compound & symmetry & method & lowest optical phonon at the zone centre (negative if imaginary) [cm⁻¹] \\
\hline
VMo2 & I4/mmm & rev-vdW-DF2 & 201.6 \\